Simulation summary

SrHgPb in P63mc by r²SCAN => ΔE_f -0.6 eV per atom
CoGeS4 in C2/m, #12 by r²SCAN+rVV10 => ΔE_f -0.4 eV per atom